Calculated properties

tetragonal NiCuAl2 intermetallic (space group #123), -1% biaxial strain parallel to (001) by LAK -> density of states within about 0.2 eV of the Fermi level 0.219 states/eV per atom, mean Fermi velocity 9.065 10⁵ m/s